Ag_1 on Co(0001) | RPBE | distance to the nearest Co atom (at the easiest hop's saddle) 2.60 Å | height above the clean surface's outermost atom (at the easiest hop's saddle) 2.23 Å | Bader charge (at the easiest hop's saddle) 0.00 e | magnitude of its Hirshfeld spin moment (at the easiest hop's saddle) 0.00 μB